α-cristobalite SiO<sub>2</sub>(101) surface with 4.9 single silanol groups/nm², reaction O-H* + SiH3(NSi2H6) → O-SiH2(NSi2H6)* + H2 (first ligand exchange), calculated in a cell of 1.63 square nanometers | rev-vdW-DF2//r²SCAN+rVV10 (remark: not checked against measurements; includes a rearrangement after desorption) | desorption energy of the gaseous product: -0.17 eV
Si(100)-(2×1) slab fully Cl-capped at the dimers, one Cl per dimer atom, etch step (*Si)SiCl3 + Cl(g) → *Si• + SiCl4(g) (Cl• breaking the last Si-Si back bond; once the site has reacted with 2 Cl2; Ge in place of one of the site's Si neighbours), simulation cell with a 1.18 nm² cross-section parallel to the surface | r²SCAN+rVV10 (remark: not checked against measurements; includes the strain of a crowded layer) | desorption energy of the gaseous product: 0.32 eV